Calculated properties

Compound; Symmetry; System; Theory; Result
Al2O6Se; Pnnm; -; r2SCAN; cell volume per atom 9.4 Å³/atom
RbRuS2; C2/c; -; r2SCAN; "G 13 GPa; elastic modulus (E) 33 GPa"
SO3; P21/c; -; HSE06; theoretical band gap 7.49 eV
BaAl2Se4; Cccm; -; HSE06; "theoretical direct band gap 4.13 eV; theoretical Eg (with SOC) 3.89 eV"
ScWN3; R3c; -; a fit to the RPA's screening (on r²SCAN's bands); range-separation parameter 1.45 Å⁻¹
O4SrW; P4/nbm; -; r²SCAN+rVV10; cell volume per atom 14.3 Å³/atom
Ti3TaIn2C2; P3m1; (10-11) surface; r²SCAN+rVV10; γ_surf 2.36 J/m²
Pt2In2O7; Fd-3m; -; r2SCAN; magnetization M 0.00 μ_B/atom
AgHg2InTe4(110) surface; I-42m; -; r²SCAN+rVV10; γ_surf 0.33 J/m²
Rh2Te2V; Pnma; -; r²SCAN+rVV10; theoretical band gap 0.00 eV
BaMgO2; P3_121; manganese interstitial; r²SCAN, against HSE06's band edges; "depth of the donor charge transition level from the CBM 0.69 eV; deepest defect level measured from the nearest band edge 1.68 eV"
NOTi4; I4_1md; -; r2SCAN; magnetization M 0.00 μ_B/atom
Ca3In2Cl8; C2/m; -; r²SCAN+rVV10; "crystallographic density Dx 2.57 g/cm^3; formation energy ΔEcp relative to the most competing phases 49 meV/atom; cohesion energy 3.93 eV per atom"
Ba3Mo2O9; Cm; -; derived from HSE06, and from the study of self-trapping (r²SCAN, with the carrier's self-interaction removed), with any spin-orbit correction; theoretical electron polaron level relative to the valence band maximum, with any spin-orbit correction to Eg 2.32 eV
AlO6Y3; Cmc2_1; -; HSE06; smallest HSE06 direct gap between the first and second conduction bands near the band edge (up to 5 eV) 0.43 eV
AsMgPSi; I2_12_12_1; -; a learned potential, on slabs that it relaxed and DFT didn't; "mean surface energy γ of the equilibrium morphology (slabs relaxed by ML force field, not by DFT) 0.95 J/m²; area fraction of the dominant facet family in the Wulff shape (MLIP-relaxed slabs, no DFT relaxation) 36 %; flatness of the Wulff construction from slabs optimized with a machine-learned interatomic potential and not with DFT 1.05; elongation of the Wulff construction from slabs optimized with a machine learning interatomic potential but not with DFT 1; sphericity of the equilibrium crystal shape from slabs relaxed with a machine-learning potential rather than DFT 0.919"